Calculated properties

compound  symmetry  method  result
RuCoNi2Al5  Pmm2  PBEsol  magnetization M 0.2 μB/atom
AuAg3In3Ga  Amm2  PBEsol  density of states within about 0.2 eV of the Fermi energy 0.323 states/eV per atom